First-principles data

According to r2SCAN meta-GGA, monoclinic K2Ga(CO3)(PO4) [P2_1/m] has a volume of 14.5 Å³/atom.

At the r²SCAN+rVV10, from the Fermi surface level, orthorhombic Ag3TeSe4 [Cmmm] shows a mean plasma frequency of 4.30 eV.

At the time-dependent r²SCAN level, trigonal MgAl2Si2 [P-3m1] shows a main peak of electron energy loss by TDDFT of 15.3 eV.

At the harmonic phonons (r²SCAN+U, with PBEsol+U's Born charges) level, monoclinic vanadyl selenite [P2_1/c] shows a lowest optical phonon at Γ (negative if imaginary) by r2SCAN+U of 54 cm⁻¹, a highest phonon at Γ without the LO shift by r2SCAN+U of 897 cm⁻¹, a lowest phonon among the waves that double the cell (negative if imaginary) by r2SCAN+U of 33 cm⁻¹, a most imaginary phonon (negative, or 0 if there is none) by r2SCAN+U of 0 cm⁻¹, a top of the phonon spectrum by r2SCAN+U of 1023 cm⁻¹ and a mean phonon frequency by r2SCAN+U of 395 cm⁻¹.

At the linear response in r²SCAN level, orthorhombic TmZr2Sn [Cmcm] shows an electron-phonon coupling λ in r2SCAN of 0.20.

According to r2SCAN meta-GGA, Ba4LaO5 [I4] has a resistivity at 300 K of a square wire 8 nm wide in r2SCAN, with any correction for spin-orbit coupling of 73.2 μΩ cm, a Drude lifetime of the electrons at 300 K in r2SCAN, with any correction for spin-orbit coupling of 12.5 fs, a phonon-limited resistivity at 77 K by Ziman's formula of 6.20 μΩ cm, a plasma energy in r2SCAN, with any correction for spin-orbit coupling of 2.82 eV, a rise of the phonon-limited resistivity with temperature at 300 K in r2SCAN, with any correction for spin-orbit coupling of 0.384 % per K and a ratio of the highest to the lowest resistivity by direction in r2SCAN, with any correction for spin-orbit coupling of 1.23.

According to r2SCAN meta-GGA, MgHgZn2Se4 [I-4] has a density of 5.54 g/cm³, an energy above competing phases of 13 meV/atom and a cohesive energy of 2.75 eV/atom.

At the Boltzmann equation in r²SCAN+U level, triclinic Cr6O11 [P-1] (remark: without scattering by electrons or spins) shows a ratio of the best direction's lattice thermal conductivity to the worst's at 300 K by the Boltzmann equation in r2SCAN+U of 1.46, a lattice thermal conductivity in its worst direction at 300 K by the Boltzmann equation in r2SCAN+U of 16.79 W/(m K), a mean lattice thermal conductivity at 300 K by the Boltzmann equation in r2SCAN+U of 20.39 W/(m K) and a mean lattice thermal conductivity in r2SCAN+U at 300 K in grains of 50 nm of 8.6 W/(m K).